* AgHF2 (silver bifluoride) in R-3m: DFT-PBE elastic constant C33 56.67 GPa, elastic constant C44 3.90 GPa, Poisson's ratio (Hill average) 0.435, longitudinal speed of sound in a polycrystal 3.268 km/s, transverse speed of sound in a polycrystal 1.106 km/s, elastic Debye temperature 151.9 K
* AlGaN2 in P3m1: DFT-PBEsol elastic constant C33 382.4 GPa, elastic constant C44 96.97 GPa, Poisson's ratio (Hill average) 0.261, Vickers hardness (empirical estimate) 16.93 GPa, longitudinal speed of sound in a polycrystal 8.553 km/s, transverse speed of sound in a polycrystal 4.868 km/s
* InSc3N4 in R-3m: DFT (r2SCAN) elastic constant C33 407.4 GPa, elastic constant C44 117.3 GPa, Poisson's ratio (Hill average) 0.226, longitudinal speed of sound in a polycrystal 8.477 km/s, transverse speed of sound in a polycrystal 5.047 km/s, elastic Debye temperature 731.1 K
* B4 zinc oxide: DFT (LDA) elastic constant C33 232.8 GPa, elastic constant C44 37.22 GPa [experimental value: C33 211 GPa, C44 42.5 GPa (hexagonal (6mm), single crystal)]
* Ge3Si in P-4m2: DFT (r2SCAN) elastic constant C33 137.3 GPa, elastic constant C44 71.11 GPa, Poisson's ratio (Hill average) 0.196, Vickers hardness (empirical estimate) 8.933 GPa, longitudinal speed of sound in a polycrystal 5.815 km/s, transverse speed of sound in a polycrystal 3.575 km/s
* 3R-tungsten disulfide: DFT (LDA) elastic constant C33 55.99 GPa, elastic constant C44 23.83 GPa
* LaSc2S4I in P4/mmm, on the lattice of LaSc2S4Br: DFT-PBEsol elastic constant C33 76.89 GPa, elastic constant C44 4.64 GPa, Poisson's ratio (Hill average) 0.395
* Al2MgAs2 in R-3m: DFT-PBE elastic constant C33 115.0 GPa, elastic constant C44 27.39 GPa
* SrCrO4 (strontium chromate) in I41/amd: DFT-PBEsol elastic constant C33 177.8 GPa, elastic constant C44 24.42 GPa, Poisson's ratio (Hill average) 0.356, longitudinal speed of sound in a polycrystal 5.061 km/s, transverse speed of sound in a polycrystal 2.396 km/s, elastic Debye temperature 323.3 K
* TiTlCsH6 in P3m1: DFT-PBE elastic constant C33 11.91 GPa, elastic constant C44 8.80 GPa, Poisson's ratio (Hill average) 0.232, longitudinal speed of sound in a polycrystal 2.275 km/s, transverse speed of sound in a polycrystal 1.344 km/s, elastic Debye temperature 172.5 K
* hexagonal gallium phosphide: DFT (LDA) elastic constant C33 193.4 GPa, elastic constant C44 44.26 GPa, Poisson's ratio (Hill average) 0.240, Vickers hardness (empirical estimate) 8.179 GPa, longitudinal speed of sound in a polycrystal 6.141 km/s, transverse speed of sound in a polycrystal 3.590 km/s [experimental value: GaP (F-43m): Poisson's ratio 0.31 (single crystal), Knoop hardness 950 kgf/mm² (25 g load, orientation-dependent), longitudinal speed of sound 6.3 km/s, transverse speed of sound 3.75 km/s]
* AlIn2ScN4 in P-42m: DFT (r2SCAN) elastic constant C33 190.9 GPa, elastic constant C44 91.57 GPa, Poisson's ratio (Hill average) 0.325, longitudinal speed of sound in a polycrystal 6.697 km/s, transverse speed of sound in a polycrystal 3.411 km/s, elastic Debye temperature 473.9 K